Calculated properties

Q: What does GGA-PBE give for intermetallic K₄Co₇Pb₂ [R-3m]?
A: The V/N is 25.9 Å³ per atom.

Task: estimate the PET-OMat-S (machine-learned potential) result for La₂AgCuSi₂ (lanthanum silver copper silicide) [P-6m2] (+1.6% uniaxial strain parallel to [0001]).
Answer: V/N 22.9 Å³ per atom